First-principles data

Ni at an interstitial site in C in Fd-3m, cubic was studied in HSE06 (remark: a lower state may be missing; less sure for a partly filled d or f shell; the host's gap may be too narrow; this method missed its lab check), where its ε(+1/0) − Ev equals 0.57 eV and its Ec − ε(+1/0) equals 4.73 eV.
An S atom (in FS; bonded to F, and to Si and Co of the surface) of reacted SF4 (split into FS (on Co and Si) and 3 × F (on Si)) on Si-terminated bare CoSi2(111) surface (outermost trilayer Si-Co-Si) (coverage 0.91 per nm²) was studied in RPBE ΔSCF on r2SCAN+rVV10 geometries (remark: not checked against measurements; other products may be lower), where its ΔBE(S 2p3/2) vs. S bonded to 4 F in gas-phase SF4, after adding the work function Φ of the adsorbate-free surface equals -8.82 eV.